crystal & space group & functional & result \\
\hline
monoclinic Al$_4$CrO$_5$(OH)$_5$ & Cm, #8 & r2SCAN meta-GGA & largest atomic moment 2.40 μB; magnetisation 0.00 T; lead of parallel spins over the best other order -2 meV per magnetic atom \\
orthorhombic SnICl & Pnma, #62 & r2SCAN+rVV10 & density 4.93 g/cm³; energy above competing phases -18 meV/atom; cohesive energy 2.97 eV/atom \\